First-principles data

According to HSEsol, ZrMoZn4 (F-43m) (+1% biaxial strain in the (111) plane) has an atomic volume of 14.9 Å^3/atom.

According to DFT-LDA, Cu₃IrMg₂ (R3̄m) has an atomic volume of 13.9 Å^3/atom.

At the DFT (PBEsol) level, CdS₄SeZn₄ (R3m) shows an atomic volume of 20.8 Å^3/atom.

At the DFT-LDA level, La₃S₆Y (P3m1) shows an atomic volume of 24.4 Å^3/atom.

At the DFT-LDA level, Al3PAs2 (P63mc) shows an atomic volume of 21.7 Å^3/atom.

According to PET-OMAD-S+D3(BJ) (machine-learned potential), BeHg2Zn2Se5 (I-4m2) (-2.4% uniaxial strain along [100]) has an atomic volume of 22.5 Å^3/atom.

At the DFT-LDA level, GeSi₅ (I4̄m2) (under 3 GPa pressure) shows an atomic volume of 19.5 Å^3/atom.

According to mBEEF, In4AlAs5 (Imm2) has an atomic volume of 27.3 Å^3/atom.